DFT results

AuAgF4 (I4/mcm, tetragonal) was studied in r²SCAN, where its electron density of states mass equals 3.7 m_e, its effective density of conduction states at 300 K equals 1.8e+20 per cm³, its distance to the next conduction band equals 0.00 eV, its hole mass equals 4.2 m_e, its hole density of states mass equals 6.5 m_e and its effective density of valence states at 300 K equals 4.2e+20 per cm³. In3Ti4Hf2 (C2/m, monoclinic) was studied in r²SCAN, where its largest spin moment within a sphere equals 1.06 μB. Within r²SCAN, Sc6C2ON2 (C2/m, monoclinic) is found to have an elastic constant (C11) of 338 GPa, an elastic constant (C12) of 66.3 GPa, an elastic constant (C13) of 76.2 GPa, an elastic constant (C22) of 313 GPa, an elastic constant (C23) of 60.8 GPa and an elastic constant (C33) of 332 GPa. Within r²SCAN, LiV2B6 (P6/mmm) is found to have a reflectance (450 nm) of 45 %, a reflectance (550 nm) of 61 %, a reflectance (633 nm) of 63 % and a reflectance (650 nm) of 63 %.